Computed values

RbMg$_{2}$Bi$_{2}$ [#139]
functional: r2SCAN+rVV10
magnetic moment per atom: 0.0 Bohr magnetons per atom

Cs2NaSbS4 [I-42m]
functional: r2SCAN+rVV10
magnetic moment per atom: 0.0 Bohr magnetons per atom

vanadium antimonate (VSbO$_{4}$) [#31]
functional: DFT (PBEsol)
magnetic moment per atom: 0.0 Bohr magnetons per atom

zinc-blende cadmium monosulfide
functional: HSE06 hybrid DFT
magnetic moment per atom: 0.0 Bohr magnetons per atom

La$_{2}$SeF$_{4}$ [#166]
functional: r2SCAN meta-GGA
magnetic moment per atom: 0.0 Bohr magnetons per atom

LiBiSeBr2 [Cmcm]
functional: r2SCAN+D4
magnetic moment per atom: 0.0 Bohr magnetons per atom

Na$_{2}$Ni$_{3}$S$_{4}$ [#1]
functional: r2SCAN meta-GGA
magnetic moment per atom: 0.0 Bohr magnetons per atom

Tm$_{2}$Ag$_{4}$Zn$_{3}$ [#12]
functional: r2SCAN meta-GGA
remark: 4f moments left out
magnetic moment per atom: 0.0 Bohr magnetons per atom

LiYFeH6 [F-43m]
functional: r2SCAN meta-GGA
magnetic moment per atom: 0.0 Bohr magnetons per atom

YPaPt$_{4}$ [#38]
functional: r2SCAN meta-GGA
magnetic moment per atom: 0.0 Bohr magnetons per atom

InRhF$_{6}$ [#148]
functional: r2SCAN+rVV10
magnetic moment per atom: 0.0 Bohr magnetons per atom

Tl3OCl [Pm-3m]
functional: HSE06 hybrid DFT
magnetic moment per atom: 0.0 Bohr magnetons per atom

HfRuSi [#189]
functional: r2SCAN meta-GGA
magnetic moment per atom: 0.0 Bohr magnetons per atom

caustic soda (NaOH) [#31]
functional: r2SCAN meta-GGA
magnetic moment per atom: 0.0 Bohr magnetons per atom

LuRuCH [#47]
functional: r2SCAN meta-GGA
magnetic moment per atom: 0.0 Bohr magnetons per atom

Lu$_{4}$PtTe$_{4}$ [#215]
functional: r2SCAN+rVV10
magnetic moment per atom: 0.0 Bohr magnetons per atom